Calculated properties

formula; space group; case; functional; remark; result
R-phase TiNi; P-3; [0001], [1-100] shear strain component = +1.12%; PET-OMAD-S (machine-learned potential); -; "elastic strain energy 0.167 meV per atom; shear component of the stress tensor 0.353 GPa"
NbTlBa2O6; R-3; uniaxial strain ∥ [0001]: +1.6%, transverse dimensions constant; DFT-PBEsol; -; "elastic strain energy 2.349 meV per atom; axial stress under uniaxial loading (tensile positive) 3.140 GPa"
AlIn3P2Sb2; Amm2; -1% [100] uniaxial strain; DFT-PBEsol; -; "elastic strain energy 0.681 meV per atom; axial stress under uniaxial loading (tensile positive) -0.751 GPa"
Zn4HgS2Te3; R3m; (0001) in-plane biaxial strain of +0.5%; PET-OMAD-S (machine-learned potential); -; "elastic strain energy 0.337 meV per atom; mean in-plane stress (negative in compression) 0.439 GPa"
Mo2W2S5Te3; P3m1; uniaxial strain ∥ [11-20]: -2.4%, transverse dimensions constant; r2SCAN+D3(BJ); -; "elastic strain energy 8.083 meV per atom; axial stress under uniaxial loading (tensile positive) -5.336 GPa"
Pt3Ti2; Cmcm; +0.8% [001] uniaxial strain; MEAM (force field); -; "elastic strain energy 0.759 meV per atom; axial stress under uniaxial loading (tensile positive) 1.961 GPa"
Cu3Au-type SnPd3; -; (111) in-plane biaxial strain of -3%; DFT (LDA); -; "elastic strain energy 32.84 meV per atom; mean in-plane stress (negative in compression) -12.29 GPa"
NbAu; P4/mmm; -1% biaxial strain in the (001) plane; DFT-HSE06; doubtful; elastic strain energy 3.398 meV per atom
AgLuO2; P63/mmc; [0001], [1-100] shear strain component = +2.25%; DFT-r2SCAN; -; "elastic strain energy 0.172 meV per atom; shear component of the stress tensor 0.173 GPa"
monoclinic AlNbO4; C2/m; +1.6% uniaxial strain along [010], other dimensions held; DFT-r2SCAN; -; "elastic strain energy 2.977 meV per atom; axial stress under uniaxial loading (tensile positive) 5.436 GPa"
AlIn4N4As; R3m; +1.2% [0001] uniaxial strain; DFT-PBEsol; doubtful; elastic strain energy 0.891 meV per atom
CuPtZr4; I422; (100) in-plane biaxial strain of +2%; EAM (force field); -; "elastic strain energy 2.122 meV per atom; mean in-plane stress (negative in compression) 0.760 GPa"